Computed values

Q: What does r2SCAN give for the Cl-H pair (Cl on Cu's site and interstitial H) in Cu in Fm-3m, No. 225 (periodic simulation cell of 108 sites) (remark: not checked against measurements; only an order of magnitude, with no vibrational entropy)?
A: The log10 of the equilibrium association constant K = [XY]/([X][Y]) in dilute solution at 100 °C (pair and free-solute concentrations per host atom) is 2.2 and the log10 of the equilibrium association constant K = [XY]/([X][Y]) in dilute solution at 400 °C (pair and free-solute concentrations per host atom) is 1.7.